Calculations on the F-Ta pair (F_O–Ta_Hf) in HZO (#7) (polar orthorhombic phase, Hf and Zr in alternate (001) planes, charge -1, spin 1/2, on the O site with 2 Hf and 2 Zr at a mean 2.19 Å, about C1 symmetry, nucleus: Ta with 6 O at 1.99 to 2.42 Å and 1 Zr at 2.91 Å, part of the defect and with the most spin) with DD-PBE0 on HSE06 geometries (remark: transition-metal guests' couplings missed their lab check; this charge is never the stable one; much of the isotropic part may be the PAW potential's error; the PAW potential made test molecules' isotropic parts too large; the orbital term is left out, and may be large; the isotropic part lacks core polarization) yield an isotropic ¹⁸¹Ta hyperfine coupling a of -213 MHz.